Within HSE06, BiAsO3 [I4_1md, No. 109] is found to have a computed E_g^dir of 3.70 eV.

Within r2SCAN+U, Rb2CoTe3O12 [P-1, No. 2] is found to have a volume of 16.1 Å3/atom.

The (100) facet of arsenopyrite-type RuSbTe was studied in RPBE, where its E_ads(H) from RPBE equals 0.15 eV.

Within r²SCAN, the (0001) facet of LaTaNi2Si2 [P6_3/mmc, No. 194] (spin polarization neglected) is found to have a surface energy per unit area of 1.41 J/m².